Simulation summary

r2SCAN run on ordered PbSe₀.₆Te₀.₄ in C2/m, -1.6% (0001) biaxial strain finished: longest Te bond length in the first coordination shell = 3.228 Å, strain perpendicular to the (0001) plane = 1.663 %